{"compound": "amorphous In-Ga-Zn-O (In:Ga:Zn = 3:1:1)", "system": "Zn atom (bonded to 4 O; 3.90 Å from the defect) at interstitial H (charge -1; as H on metal; nearest metals Ga at 1.7 Å, In at 1.8 Å, Zn at 2.7 Å, In at 3.2 Å and In at 3.3 Å)", "method": "DFT (r2SCAN)", "remark": "not checked against measurements; a learned potential made the glass; usually not the lowest form at this charge; without the cell's charged background, about 0.2 eV higher per unit of positive charge; with the core hole its sign may differ", "initial-state Zn 1s core-level binding energy shift relative to the Zn average in the defect-free film [eV]": 0.08, "initial-state chemical shift of the Zn 1s XPS binding energy from the same atom's defect-free value [eV]": -0.06}
{"compound": "CH3CH(CH3)O adsorbed on Si/Ti-terminated Ti5Si3(0001)", "system": "1.44 nm² cell", "method": "RPBE//rev-vdW-DF2", "remark": "not checked against measurements; its magnetic state may differ from rev-vdW-DF2's; the program warned about an electronic state", "Ē_f per adsorbate (θ = 0.7 nm⁻², zero of energy: CH4(g), H2O(g), H2(g)) [eV]": 0.94, "Ē_f per adsorbate (θ = 1.4 nm⁻², zero of energy: CH4(g), H2O(g), H2(g)) [eV]": 0.97, "Ē_f per adsorbate (θ = 2.8 nm⁻², zero of energy: CH4(g), H2O(g), H2(g)) [eV]": 1.26, "Ē_f per adsorbate (θ = 3.5 nm⁻², zero of energy: CH4(g), H2O(g), H2(g)) [eV]": 1.46, "Ē_f per adsorbate (θ = 4.2 nm⁻², zero of energy: CH4(g), H2O(g), H2(g)) [eV]": 1.66, "Ē_f per adsorbate (θ = 4.9 nm⁻², zero of energy: CH4(g), H2O(g), H2(g)) [eV]": 1.92}
{"compound": "the gas-phase dissociative electron attachment e⁻ + TaO(OMe)2 → Ta(OMe)2⁻ + O", "method": "PBE0-D3(BJ)//ωB97X-D3(BJ)", "remark": "not checked against measurements; a ground state's spin is unsure", "thermochemical reaction threshold ΔE(0 K) [eV]": 7.32}
{"compound": "clean a-InGaZnO4 slab", "system": "surface Zn atom (bonded to 3 O, and to 2 F of the adsorbate; 3.1 Å below the adsorbate-free surface's top heavy atom) beside reacted F2 (split into F (on Ga and Zn) and F (on Zn)), coverage 0.86 per nm²", "method": "HSE06 ΔSCF on r2SCAN+rVV10 geometries", "remark": "its lab check passed, but had no case like this; one small patch, and a learned potential made the glass; other products may be lower", "Zn 2p3/2 binding energy shift relative to the substrate peak [eV]": 0.49}
{"compound": "bare W(110) surface", "system": "reaction SiMe2Cl2 → SiC2H6* + Cl* + Cl* (in which further bonds part too; SiMe2Cl2 = dichlorodimethylsilane), 1.13 nm² cell", "method": "RPBE//r2SCAN+rVV10", "remark": "r2SCAN+rVV10 missed its lab check on barriers", "activation energy Ea referenced to the adsorbed state [eV]": 0.55, "ΔE‡ relative to the separated reactants [eV]": 0.95}
{"compound": "Ta(NH2)Br* + H* → Ta(NH2)* + HBr* on the N-terminated ε-TaN(10-11) surface", "method": "r2SCAN+rVV10//rev-vdW-DF2", "remark": "this method puts whole depositions too far uphill", "ΔE of reaction with adsorbates at infinite separation [eV]": 3.09}
{"compound": "the reactant complex of the gas-phase reaction HfCp2Cl2 + SiH3OH → Hf(OSiH3)Cp2Cl + HCl", "system": "singlet; second reactant: a molecular model of a lone silanol, in its smallest model; surface modeled: silica", "method": "ωB97M-V//ωB97X-D3(BJ)", "remark": "not checked against measurements", "enthalpy minus the summed enthalpies of the isolated reactants, all at 298 K [kJ mol⁻¹]": -28.4}
{"compound": "TiN(111) with a mixed O/OH termination (O:OH = 2:1) filling all sites of the next N layer", "system": "surface Ti atom (bonded to 2 O and 3 N, and to N of the adsorbate; 1.0 Å below the adsorbate-free surface's top heavy atom; one of 2 alike) beside adsorbed atomic N, coverage 1.08 per nm²", "method": "r2SCAN+rVV10", "remark": "an idealized termination; a bond of the surface opens", "length of the shortest titanium–oxygen bond [Å]": 1.95, "longest Ti–O bond [Å]": 2.01, "length of the shortest titanium–nitrogen bond [Å]": 2.09, "longest Ti–N bond [Å]": 2.25, "Ti–N(ads) bond length [Å]": 1.94}
{"compound": "CHCHCCH* → CHCCHC* + H* on Cu(111)", "method": "harmonic transition-state theory on optB88-vdW//rev-vdW-DF2", "remark": "the same calculation in rev-vdW-DF2 missed its lab check on barriers", "log10 of the forward rate constant in s⁻¹ at 200 °C": -4.0, "log10 of the forward rate constant in s⁻¹ at 300 °C": -0.9, "log10 of the forward rate constant in s⁻¹ at 400 °C": 1.2, "log10 of the site-normalized backward rate constant in s⁻¹ at unit coverages, 300 °C": 7.5}
{"compound": "amorphous In-Ga-Zn-O (In:Ga:Zn = 5:1:6)", "system": "O atom (bonded to 2 In and 1 Ga; 2.99 Å from the defect) at an O vacancy holding one H (charge -1; as H on metal; the missing O was bonded to 1 In, 1 Ga and 1 Zn; nearest metals In at 1.7 Å, In at 2.0 Å, In at 2.3 Å, Zn at 2.3 Å and Zn at 3.7 Å)", "method": "DFT (r2SCAN)", "remark": "such values missed their lab check; a learned potential made the glass; the structure isn't a minimum in HSE06; metals trap two of the electrons, and in HSE06 such forms are almost never as stable as charge +1", "C_Q(¹⁷O) [MHz]": -4.33, "EFG asymmetry parameter η": 0.78}
{"compound": "amorphous In-Ga-Zn oxide (In:Ga:Zn = 2:1:3)", "system": "In atom (bonded to 6 O at 2.06 to 2.38 Å), defect-free, quenched sample 2", "method": "r2SCAN with semicore states", "remark": "such values missed their lab check, which had only other elements; a learned potential made the glass; the sign means little, as η is near 1", "¹¹⁵In NMR quadrupolar coupling parameter C_Q [MHz]": -310}
{"compound": "fourth transition state in the aqueous cleavage of the Si-N bond of Si(NH2)2F-NHSiH3 (a cluster model of silicon nitride) by H3PO4 with H3O⁺", "system": "3 further explicit waters, etchant at 1 mol/L, its parts already together, associative path; at this point: H transfer", "method": "ωB97M-V/SMD//B3LYP-D4", "Wiberg bond index of the Si–N bond to the leaving group": 0.61, "IAO charge on the central Si atom [e]": 1.80, "IAO partial charge of the leaving nitrogen atom [e]": -1.10}